Computed values

Crystal  Space group  System  Functional  Remark  Result
CaZn3Ga  I4mm  (100) surface, 8.3 Å film  HISS  -  calculated electronic band gap 0.00 eV
Ba2Cu2O3  -  (100) film, about 13 Å thick (on the ordered crystal's own axes), with Sr for the outermost Ba  HISS  -  electron affinity (EA) 1.67 eV
Ti2GeO6(010)  C2/c  12.3 Å thick  HSE06  -  ionization potential (IP) 7.62 eV
Sc2GaAl3N6  P3m1  -  PBEsol  -  unit-cell edge length a 2.997 Å; c 14.56 Å
Ca2CuO3  Immm  Mg dopant on a Cu site, 1 in every 5 substituted  HSE06  -  ΔE_sub -2.97 eV
AlHfNbO6  P42nm  -  HISS+SOC  -  calculated electronic band gap 4.85 eV
Nb5Pd4As4  I4/m  (110) surface, 14.8 Å film  vdW-DF2  -  work function Φ 4.61 eV
Zr2V3Pt  P63/mmc  -  vdW-DF3-opt1  doubtful: it includes the strain energy of another functional's geometry  formation energy per atom -0.43 eV/atom
In2GaP2As  Cm  -  LDA  -  calculated minimum direct energy gap 0.263 eV
TiTa2NbC4(100)  I-4m2  6.6 Å thick  PBEsol  -  work function Φ 3.48 eV
TiPd  -  (010)-oriented slab, ~11 Å thick, indexed on the ordered crystal's axes, outermost Pd replaced by Ni  PBEsol  -  work function Φ 4.12 eV
Co2Pt  Pnma  (100) surface, 7.7 Å film  HSE06  doubtful: the cells may be in different spin or electronic states, so their differences needn't come from the stated change  work function Φ 4.49 eV
FePt3  P4/mmm  Zn dopant on a Fe site, 1 in every 8 substituted  TASK  -  density of electronic states g(E) within roughly 0.4 eV on either side of the Fermi level 0.630 states/eV per atom; spin polarization near the Fermi level -0.19 %; total magnetization of the cell 5.203 μ_B; max. atomic spin moment ms 3.706 μ_B
ErAuCu4  F-43m  -  OFR2  -  density of electronic states g(E) within roughly 0.4 eV on either side of the Fermi level 1.153 states/eV per atom; spin polarization near the Fermi level -56.12 %; max. atomic spin moment ms 2.604 μ_B
ordered RbI0.25Cl1.75  Amm2  -  LDA  -  cell volume per atom 33.8 Å³ per atom
LaPdNiGe2  P4/nmm  (100) surface, 4.2 Å film  optB88-vdW  -  density of electronic states g(E) within roughly 0.2 eV on either side of the Fermi level 0.775 states/eV per atom
Rh3Mg2Ga  P4/mmm  -  r²SCAN+SOC  -  density of electronic states g(E) within roughly 0.4 eV on either side of the Fermi level 0.405 states/eV per atom
LaYO3  Imma  Lu dopant on a La site, 1 in every 6 substituted  r2SCAN  -  unit-cell edge length a 5.995 Å; b-axis lattice constant 8.674 Å; c 5.879 Å; average distance from the impurity site to the 5 nearest atoms 2.262 Å; change in cell volume per atom -1.128 %
ordered Pb2CdSe2.5Te0.5(10-10)  P-3m1  11.0 Å thick  LAK  -  ionization potential (IP) 5.30 eV
TaNi7As2  I4/mmm  neutral Ta-on-Ni antisite defect (12-fold site), pure-element reservoirs, 50-atom supercell  MACE-MPA-0 (machine-learned potential)  -  defect formation energy 1.38 eV
Ba2ZnGa4Ge3  P-4m2  neutral Ba monovacancy, supercell of 30 atoms  PBEsol  -  density of electronic states g(E) within roughly 0.4 eV on either side of the Fermi level 0.328 states/eV per atom
CaMgF4  I41md  -  PET-OMat-S+D3(BJ) (machine-learned potential)  -  polycrystalline shear modulus in the Voigt-Reuss-Hill approximation 22.92 GPa; E_VRH 62.63 GPa; energy of mixing ΔE_mix (reference states: MgF2 and CaF2, both in space group P42/mnm) 33.67 meV/atom; Poisson's ratio from the Hill-averaged bulk and shear moduli 0.366; speed of sound (longitudinal, polycrystalline) 6.140 km s⁻¹; aggregate shear-wave velocity VS 2.824 km s⁻¹
Ti4NbGa3  I4/mmm  (100) surface, 6.5 Å film  HSE06  -  work function Φ 4.54 eV
Mg2LaAu4Zn  R-3m  -  PBEsol  -  formation energy per atom -0.56 eV/atom